Task: estimate the DFT-r2SCAN result for a (112)-oriented GeNi6V surface (P4/mmm, #123).
Answer: E_vac − EF 5.0 eV

Task: estimate the r2SCAN+rVV10 result for a (10-17)-oriented AsBi2Te surface (R-3m, #166).
Answer: specific surface energy 0.4 J/m²

Q: What does r2SCAN+rVV10 give for a (11-20)-oriented Ag3SnTe3 surface (R-3, #148)?
A: The E_vac − EF is 5.0 eV.

Q: What does DFT-r2SCAN give for Ag26CuF27 (Fm-3m, #225) (remark: the magnetic order is undecided)?
A: The net spin moment is 0.0 Bohr magnetons per atom.

Task: estimate the r2SCAN+rVV10 result for a neutral missing Ag atom in AgGaSTe (Cc, #9) (Ag-rich).
Answer: energy of formation 0.6 eV

Task: estimate the r2SCAN+rVV10 result for Pt5Sc6 (I4/mmm, #139).
Answer: average volume per atom 18 Å^3/atom

Q: What does DFT-r2SCAN give for C2MgO6Sr (R-3c, #167)?
A: The net spin moment is 0.0 Bohr magnetons per atom.

Q: What does r2SCAN+U ΔSCF, scaled to measurement give for gadolinium metaborate (GdB3O6) (C2/c, #15)?
A: The est. first 4f-to-5d transition energy of Ce(III) in absorption is 4.65 eV.